Task: estimate the MACE-MPA-0 (machine-learned potential) result for CaAuO2 [C2/m] (remark: without LO-TO splitting).
Answer: highest Γ-point phonon frequency 528 cm-1

Q: What does r2SCAN meta-GGA give for SnCd3SSe3 [No. 160] (1 GPa) (remark: without LO-TO splitting)?
A: The highest Γ-point phonon frequency is 227 cm-1.

Task: estimate the HSE06 hybrid DFT result for Hf3Ti2In [Cmmm] (remark: without LO-TO splitting).
Answer: highest Γ-point phonon frequency 255 cm-1

Task: estimate the r2SCAN meta-GGA result for GaAlAs2 [No. 156] (+1.5% biaxial strain parallel to (0001)) (remark: without LO-TO splitting).
Answer: highest Γ-point phonon frequency 355 cm-1